{"formula": "GdZrCu4Si4", "sg": "P4/mmm", "xc": "r2SCAN", "remark": "the magnetic order is undecided", "highest magnetic moment on any atom [μ_B]": 7.07, "magnetization [T]": 0.00, "spin polarization ratio at the Fermi energy (absolute value) [%]": 0.00, "energy advantage of parallel spin alignment over the best alternative arrangement [meV per magnetic atom]": -2}
{"formula": "Fe1 La1 O6 Te1", "sg": "P312, #149", "xc": "r2SCAN+U", "shear modulus [GPa]": 56, "Young's modulus (Y) [GPa]": 148}
{"formula": "Cu12 O16 P3 Pd1", "sg": "Cm, #8", "xc": "r2SCAN", "ΔEf [eV per atom]": -1.05}
{"formula": "Ca3 N1 Pd1", "sg": "Pnma, #62", "xc": "r2SCAN", "mean atomic volume [A^3/atom]": 21.7}
{"formula": "Mo1 O3 Y1", "sg": "Pnma, #62", "case": "neutral oxygen vacancy defect (Vac_O)", "xc": "r2SCAN+U", "change in total supercell magnetisation on introducing a vacancy [μ_B]": 0.00}
{"formula": "Si1 Ti2", "sg": "I4/mcm, #140", "case": "(001) facet", "xc": "r2SCAN", "WF [eV]": 4.42}
{"formula": "NiAs-type NbS", "sg": "P63/mmc", "xc": "r2SCAN+rVV10", "net magnetization [Bohr magnetons per atom]": 0.00}
{"formula": "Ag1 La3 S7 Si1", "sg": "P63, #173", "xc": "r2SCAN", "computed electronic band gap [eV]": 2.26}
{"formula": "Al8 Cu4 Nd1", "sg": "I4/mmm, #139", "case": "(101) facet", "xc": "r2SCAN", "surface formation energy [J/m2]": 1.22}
{"formula": "Y2Pd6Sn", "sg": "P-3m1", "xc": "r2SCAN+rVV10", "net magnetization [Bohr magnetons per atom]": 0.00}
{"formula": "Co3 Fe4 Si3", "sg": "R3m, #160", "xc": "r2SCAN", "net magnetization [Bohr magnetons per atom]": 1.10}
{"formula": "La2PdGe", "sg": "P21/m", "case": "(20-1) surface", "xc": "r2SCAN", "WF [eV]": 2.57}
{"formula": "Ni3 Pt4 W2", "sg": "C2/m, #12", "xc": "r2SCAN", "shear modulus [GPa]": 118, "Young's modulus (Y) [GPa]": 311}
{"formula": "Mg32SiC15", "sg": "Im-3m", "xc": "r2SCANh", "computed electronic band gap [eV]": 1.28}
{"formula": "CsAgCO3", "sg": "Ibca", "xc": "r2SCAN+rVV10", "net magnetization [Bohr magnetons per atom]": 0.00}
{"formula": "Ir1 La2 O6", "sg": "P21/c, #14", "xc": "r2SCAN (on a learned potential's structures, which DFT didn't relax again where its forces were small, with any size correction from that potential's own relaxations)", "remark": "here with no correction for the supercell's size", "O vacancy migration barrier along the lowest-energy path [eV]": 1.90}
{"formula": "Bi3InS6", "sg": "R3m", "xc": "r2SCAN+rVV10", "B0 [GPa]": 36}
{"formula": "Ca3 Os4 Si4", "sg": "I-43m, #217", "xc": "r2SCAN", "degree of elongation of the equilibrium particle shape": 1, "equilibrium morphology flatness": 1, "mean surface energy of the equilibrium morphology [J/m2]": 1.70, "5 nm particle formation energy [eV per atom]": -0.301, "ECS sphericity": 0.98, "relative area of the {100} form in the equilibrium morphology [%]": 1}
{"formula": "Ho2Nb3Si4", "sg": "P21/c", "xc": "r2SCAN", "ΔEf [eV per atom]": -0.89}
{"formula": "Cl2 O8 Pr2 Zr3", "sg": "Pbcn, #60", "case": "(110) facet", "xc": "r2SCAN", "surface formation energy [J/m2]": 0.52}
{"formula": "Al2 Ho2 O7 Sr1", "sg": "I4/mmm, #139", "xc": "HSE06", "remark": "without spin-orbit coupling", "HSE06 Fermi surface complexity factor for electrons": 1, "me* (HSE06, lightest direction) [m_e]": 0.55, "HSE06 electron effective mass along the heaviest direction [m_e]": 0.62, "HSE06 minimum direct CB1–CB2 splitting near the CBM [eV]": 0.62, "assured n-type complexity factor calculated with the HSE06 hybrid functional": 1, "assured DOS mass md* for electrons from HSE06 [m_e]": 0.56}
{"formula": "Be1 Ge2 N4 Zn1", "sg": "I-4, #82", "xc": "HSE06", "computed electronic band gap [eV]": 3.86}
{"formula": "Ba2HfO4", "sg": "I4/mmm", "case": "(001) surface", "xc": "r2SCAN", "E_ads (NH3, metal/metalloid ion site) [eV]": -0.55}
{"formula": "Ruddlesden-Popper SrLa2Al2O7", "xc": "HSE06 with spin-orbit coupling where it matters, over all directions", "me* [m_e]": 0.75}
{"formula": "In2Se2S", "sg": "I41md", "case": "interstitial H", "xc": "r2SCAN+rVV10", "computed electronic band gap Eg upon addition of one hydrogen atom [eV]": 0.63}
{"formula": "Sn1 W31", "sg": "Fm-3m, #225", "case": "(110) facet", "xc": "r2SCAN", "surface formation energy [J/m2]": 3.35}
{"formula": "In3 Se2 Te2", "sg": "R-3m, #166", "xc": "r2SCAN+rVV10", "ΔEf [eV per atom]": -0.50}
{"formula": "C2 Ga1 Nb4", "sg": "Cmcm, #63", "xc": "r2SCAN", "ΔEf [eV per atom]": -0.59}
{"formula": "In7 La1 S48 Sc24", "sg": "R3, #146", "xc": "r2SCANh", "computed band gap in the presence of spin-orbit coupling [eV]": 2.35, "density [g/cm³]": 3.43, "energy relative to competing phases [meV atom⁻¹]": 52}
{"formula": "Y-CsSnI3", "xc": "the study of doping limits (r2SCAN, against HSE06's band edges)", "Fermi-level limit for hole doping, measured upward from the top of the valence band [eV]": 0.36}
{"formula": "La", "sg": "Im-3m", "case": "(100) surface", "xc": "r2SCAN", "surface formation energy [J/m2]": 0.64}
{"formula": "TiCoPt", "sg": "I4mm", "case": "(112) surface", "xc": "r2SCAN", "surface formation energy [J/m2]": 2.03}